Simulation summary

[GAM] LiCd2GaS4 in I-42m, V_Cd[0] center, 32-atom cell, chemical potentials of the pure elements: formation energy = 4.07 eV
[DFT-r2SCAN] GdLa2O3 in P-3m1: net magnetic moment = 1.12 μB per atom
[DFT-r2SCAN] Sr6Pt2Au in P-31m, (11-20) surface, 11.1 Å film: work function = 2.61 eV
[optPBE-vdW] Mg6Ir4ZnCdSi4 in Cm (remark: doubtful: it includes the strain energy of another functional's geometry): energy of mixing from Mg3Ir2ZnSi2 and Mg3Ir2CdSi2 in the P3m1 structure = 3.265 meV/atom